DFT results

AmY3S6 (P21/m) by r²SCAN → number of 4d electrons per yttrium atom in filled states 1.7, number of 6d electrons per americium atom in filled states 1.9, number of 5f electrons per americium atom in filled states 6.4, occupied Am 5f band center relative to the valence band maximum -0.89 eV, number of 3p electrons per sulfur atom in filled states 4.7, occupied S 3p band center relative to the valence band maximum -2.31 eV
CaPtZn11 (C2/m) by r²SCAN → imaginary part of the interband dielectric function at 3 eV 12, imaginary part of the interband dielectric function at 5 eV 5.2
TiCs4S4 (P42/nmc) by r²SCAN with spin–orbit coupling → band gap E_g including spin-orbit coupling (r2SCAN) 2.88 eV
BiAgP2Se6 (R-3) by r²SCAN shifted to the HSE06 gap with spin–orbit coupling → calculated E_onset − E_g 0.04 eV, threshold energy for direct absorption of 10 per micrometer 1.93 eV, coefficient of direct absorption for 589 nm light 20 per μm, theoretical maximum power conversion efficiency of a 0.5 μm thick solar cell from direct absorption 28.3 %